Simulation summary

Al3AsP2 (P3m1) by GW (G0W0@PBE) → calculated band gap 2.0 eV
MgNi11O16 (C222) by DFT (r2SCAN) → highest spin magnetic moment among all atomic sites 1.620 μ_B
Ru5NiGe3Si3 (Imm2) by DFT (PBEsol) → E_form -0.4 eV/atom
CdHg2Te3 (P3m1) by DFT (PBE) (remark: doubtful: the k-mesh, or the interpolation on it, may be too coarse) → polycrystalline longitudinal sound velocity 2.682 km/s, polycrystalline transverse sound velocity 1.252 km/s, Debye temperature derived from elastic moduli 126.3 K